Computed values

compound & space group & system & theory & remark & result \\
\hline
Nb5Si2P & Fmmm & Ge_Si center, on 1 of 8 sublattice sites & PET-MAD-S 1.6 (machine-learned potential) & - & energy of substitution 0.7 eV \\
Ga2In2As3Sb & Pmm2 & neutral Sb_Ga center (next to 2 As and 2 Sb), 32-atom host supercell & AM05 & - & total spin magnetic moment of the cell 0.000 Bohr magnetons; largest atomic spin magnetic moment 0.000 Bohr magnetons \\
Au3Co2Hf3(10-10) surface & P-62m & 12.0 Å thick & r2SCAN & - & avg. NN distance rNN 2.615 Å; height difference between the highest and lowest nuclei in the film 10.42 Å; minimum atomic pair distance r_min 2.493 Å \\
plutonium monosilicide(001) surface & Pnma & 11.2 Å thick & PBEsol & - & net magnetization 2.9 μB per atom \\
In5ZnRh2(001) surface & P42/m & 10.7 Å thick & PBEsol & - & calculated band gap Eg 0.0 eV \\
AuSb(11-20) surface & R-3m & 4.1 Å thick & r2SCAN & - & avg. NN distance rNN 2.746 Å; height difference between the highest and lowest nuclei in the film 2.730 Å; minimum atomic pair distance r_min 2.730 Å \\
PtIrYSi2(100) surface & P4/nmm & 4.1 Å thick & PBEsol & - & electron work function 4.5 eV \\
Fr3OI & P63/mmc & N substituting for O, 1 in 6 & r2SCAN & - & a-axis lattice constant 8.331 Å; lattice constant c 7.315 Å; average bond length at the dopant site (6 nearest neighbors) 2.989 Å; per-atom volume change ΔV/V0 0.692 % \\
PdCo2Fe2 & I4/mmm & - & PET-OMat-S (machine-learned potential) & without LO-TO splitting & highest optical phonon frequency at Γ 270 1/cm \\
MnV2Ti(100) surface & Immm & 4.4 Å thick & PBEsol & doubtful & net magnetization 0.5 μB per atom \\
CaHgO2 & P63/mmc & (11-20) surface, 8.9 Å film & PBEsol & - & conduction band minimum below the vacuum level 2.5 eV \\
Fe13Si3 & Pm-3m & neutral V_Si center, 32-atom host supercell & HISS & - & electronic density of states near the Fermi level (within about 0.4 eV) 0.244 states/eV per atom; spin polarization ratio near the Fermi energy -9.41 %; total spin magnetic moment of the cell 69.83 Bohr magnetons; largest atomic spin magnetic moment 3.166 Bohr magnetons \\
Zn2Hg2CdS5 & Cm & - & PBEsol & - & E_f -0.5 eV/atom \\
WUB4 & Cmmm & - & r2SCAN & doubtful & largest atomic spin magnetic moment 1.558 Bohr magnetons \\
ordered Sn0.375Ge0.5625Si0.0625 & Cm & neutral Sn_i center, relative to the pure elements, supercell of 32 atoms & PBEsol & doubtful: it relaxed to a cell whose proportions differ from the given one's by over 8% & energy of formation 1.5 eV \\
GaFeGe & Fddd & Sn_Ge center, on 1 of 12 sublattice sites & r2SCAN & - & electronic density of states near the Fermi level (within about 0.4 eV) 0.446 states/eV per atom; spin polarization ratio near the Fermi energy -14.99 %; total spin magnetic moment of the cell 18.95 Bohr magnetons; largest atomic spin magnetic moment 1.927 Bohr magnetons \\
Pd2MgSr(10-10) surface & R-3m & 7.8 Å thick & PBEsol & doubtful & electronic density of states near the Fermi level (within about 0.2 eV) 0.543 states/eV per atom \\
ordered InP0.2As0.8(001) surface & I4/mmm & 14.0 Å thick & PBEsol & - & calculated band gap Eg 0.0 eV \\
AgIr2Mg6(0001) surface & P-3m1 & 8.5 Å thick & HSE12s & - & electron work function 3.2 eV \\
Y6Sb5Se & C2/m & - & HSE06 & - & electronic density of states near the Fermi level (within about 0.4 eV) 0.184 states/eV per atom \\
Mg2CdSe2Te & Cmc21 & - & PBEsol & without LO-TO splitting & highest optical phonon frequency at Γ 287 1/cm \\
MnBaP(100) surface & P4/nmm & 9.4 Å thick & r2SCAN & - & electronic density of states near the Fermi level (within about 0.2 eV) 0.512 states/eV per atom; spin polarization ratio near the Fermi energy -9.51 %; largest atomic spin magnetic moment 2.847 Bohr magnetons \\
FeSc2Si2 & C2/m & - & HSE06 & doubtful: it includes the strain energy of another functional's geometry & E_f -0.6 eV/atom \\
CsMg2Cd2As3 & Pmmm & neutral As interstitial, 32-atom cell & r²SCAN+rVV10 & doubtful & total spin magnetic moment of the cell 0.337 Bohr magnetons; largest atomic spin magnetic moment 0.065 Bohr magnetons \\